Computed values

Compound, System, Method, Result
the first transition state in the aqueous cleavage of the Ge-Si bond of Ge(SiH3)(OH)2-SiH3 (a cluster model of SiGe) by water, "2 further explicit waters, in pure water, direct path with no adduct; at this point: Ge-O forms and Ge-Si breaks", ωB97M-V/SMD//B3LYP-D4, Wiberg bond index (WBI) for the Ge-Si bond to the departing group 0.19; intrinsic atomic orbital (IAO) charge on the Ge center 1.25 e; partial charge on the leaving silicon from intrinsic atomic orbital analysis -0.23 e; Wiberg bond index of the forming Ge–O bond 0.55
transition state in the aqueous cleavage of the Ge-Si bond of Ge(SiH3)2(OH)-SiH3 (a cluster model of SiGe) by water (helped by H3PO4), "3 further explicit waters, etchant at 1 mol/L, direct path with no adduct; at this point: Ge-O forms, Ge-Si breaks and 2 H transfers", ωB97M-V/SMD//B3LYP-D4, Wiberg bond index (WBI) for the Ge-Si bond to the departing group 0.10; intrinsic atomic orbital (IAO) charge on the Ge center 0.75 e; partial charge on the leaving silicon from intrinsic atomic orbital analysis -0.14 e; Wiberg bond index of the forming Ge–O bond 0.65
TS1 for Ge-Si cleavage of GeH(OH)2-SiH3 (SiGe cluster model) by HF + H3O⁺ in aqueous solution, "3 further explicit waters, etchant at 1 mol/L, its parts already together, associative path; at this point: Ge-F forms and 2 H transfers", ωB97M-V/SMD//B3LYP-D4, Wiberg bond index (WBI) for the Ge-Si bond to the departing group 0.94; intrinsic atomic orbital (IAO) charge on the Ge center 0.99 e; partial charge on the leaving silicon from intrinsic atomic orbital analysis 0.45 e; Wiberg bond index of the forming Ge–F bond 0.23
intermediate in aqueous H2O2 oxidation of the Ge-Si bond in the GeH2F-SiH3 SiGe cluster model, "3 further explicit waters, etchant at 1 mol/L, multistep oxidation; at this point: with the bond whole", ωB97M-V/SMD//B3LYP-D4, Wiberg bond index (WBI) for the Ge-Si bond to the departing group 0.64; intrinsic atomic orbital (IAO) charge on the Ge center 0.45 e; partial charge on the leaving silicon from intrinsic atomic orbital analysis 0.73 e
the second transition state in the aqueous cleavage of the Ge-Si bond of Ge(OH)3-SiH3 (a cluster model of SiGe) by HF with H3O⁺, "3 further explicit waters, etchant at 1 mol/L, its parts already together, associative path; at this point: Ge-Si breaks and 3 H transfers", ωB97M-V/SMD//B3LYP-D4, Wiberg bond index (WBI) for the Ge-Si bond to the departing group 0.12; intrinsic atomic orbital (IAO) charge on the Ge center 1.82 e; partial charge on the leaving silicon from intrinsic atomic orbital analysis -0.23 e